Calculated properties

compound, system, theory, remark, effective correlation energy U for defect charge q = 0 [eV]
interstitial H near the interface of nitrided SiO2 on Si0.75Ge0.25(110) strained to Si, "0.5 Å into the amorphous SiO2 from interface 1, bonded to 1 N at charge +1, bonded to 1 Si at charge -1", HSE06, "one site in one model; the H stays a proton, with its electrons on the stack's own atoms; this method missed its lab check", -0.73
interstitial H atom close to the interface of a-Al2O3 with bixbyite-type In2O3(001), "2.6 Å into the bixbyite In2O3 from interface 2, bonded to 1 O at charge +1, bonded to 1 Al + 1 In at charge -1", TASK, one site in one model; not converged with the cell's size; its depth differs with its charge; the same calculation in HSE06 missed its lab check, -4.36